At the DFT-r2SCAN level, Au8 Ca1 Mg2 (space group C2/m) shows an Im ε_inter at ħω = 3 eV of 6.3 and an Im ε_inter at ħω = 5 eV of 4.8. According to DFT-r2SCAN, Al1 Hf2 Pt9 (space group P4/mmm) has an Im ε_inter at ħω = 3 eV of 23 and an Im ε_inter at ħω = 5 eV of 11. According to DFT-r2SCAN, C1 Hf3 Sb1 (space group Cmcm) has an Im ε_inter at ħω = 0.5 eV of 45, an Im ε_inter at ħω = 0.75 eV of 28, an Im ε_inter at ħω = 1 eV of 26, an Im ε_inter at ħω = 1.25 eV of 24, an Im ε_inter at ħω = 1.5 eV of 23 and an Im ε_inter at ħω = 2 eV of 16. According to r²SCAN+rVV10, Bi3 Ca3 Pt2 (space group Cmcm) has an Im ε_inter at ħω = 3 eV of 12 and an Im ε_inter at ħω = 5 eV of 8.1. At the DFT-r2SCAN level, Cr3 Mo1 V2 (space group Cmmm) shows an Im ε_inter at ħω = 0.5 eV of 39, an Im ε_inter at ħω = 0.75 eV of 21, an Im ε_inter at ħω = 1 eV of 22, an Im ε_inter at ħω = 1.25 eV of 16, an Im ε_inter at ħω = 1.5 eV of 17 and an Im ε_inter at ħω = 2 eV of 32. According to DFT-r2SCAN, Ag2 In1 Mg1 (space group P4/mmm) has an Im ε_inter at ħω = 3 eV of 8.5 and an Im ε_inter at ħω = 5 eV of 1.7. At the DFT-r2SCAN level, Ge2 Sc3 (space group R-3) shows an Im ε_inter at ħω = 3 eV of 10 and an Im ε_inter at ħω = 5 eV of 8.5. At the DFT-r2SCAN level, Ti5Ni4Ru (space group P4/mmm) shows an Im ε_inter at ħω = 0.5 eV of 73, an Im ε_inter at ħω = 0.75 eV of 33, an Im ε_inter at ħω = 1 eV of 24, an Im ε_inter at ħω = 1.25 eV of 17, an Im ε_inter at ħω = 1.5 eV of 14 and an Im ε_inter at ħω = 2 eV of 11. At the DFT-r2SCAN level, Mo1 Pd1 Zr2 (space group P4/mmm) shows an Im ε_inter at ħω = 0.5 eV of 68, an Im ε_inter at ħω = 0.75 eV of 58, an Im ε_inter at ħω = 1 eV of 49, an Im ε_inter at ħω = 1.25 eV of 33, an Im ε_inter at ħω = 1.5 eV of 26 and an Im ε_inter at ħω = 2 eV of 24. According to DFT-r2SCAN, Al1 Rh2 Zr2 (space group Immm) has an Im ε_inter at ħω = 0.5 eV of 51, an Im ε_inter at ħω = 0.75 eV of 46, an Im ε_inter at ħω = 1 eV of 37, an Im ε_inter at ħω = 1.25 eV of 25, an Im ε_inter at ħω = 1.5 eV of 23 and an Im ε_inter at ħω = 2 eV of 16. According to r²SCAN+rVV10, Ba3 La3 Mg1 Te8 (space group R-3m) has an Im ε_inter at ħω = 0.5 eV of 0.24, an Im ε_inter at ħω = 0.75 eV of 0.08, an Im ε_inter at ħω = 1 eV of 0.53, an Im ε_inter at ħω = 1.25 eV of 0.55, an Im ε_inter at ħω = 1.5 eV of 0.69 and an Im ε_inter at ħω = 2 eV of 0.29. According to DFT-r2SCAN, Cd5 Hg1 O6 (space group C2/m) has an Im ε_inter at ħω = 0.5 eV of 0.33, an Im ε_inter at ħω = 0.75 eV of 0.07, an Im ε_inter at ħω = 1 eV of 0.07, an Im ε_inter at ħω = 1.25 eV of 0.09, an Im ε_inter at ħω = 1.5 eV of 0.80 and an Im ε_inter at ħω = 2 eV of 2.5.